First-principles data

Crystal & Symmetry & System & Theory & Remark & Effective mass of electrons [m₀] \\
\hline
CsCdAs3O6 & R3 & - & DFT-PBEsol & - & 0.89 \\
cubic K₃NaNb₄O₁₂ & Im-3m & -3.6% biaxial strain in the (111) plane & GLLB-SC & doubtful: the result may have an error that comes from the set-up or the analysis & 0.52 \\
HgB2GeO6 & R-3 & -0.75% biaxial strain in the (11-20) plane & DFT-r2SCAN & - & 0.49 \\
hexagonal CCuN & P6mm & -1.2% biaxial strain in the (11-20) plane & DFT-r2SCAN & doubtful & 0.33 \\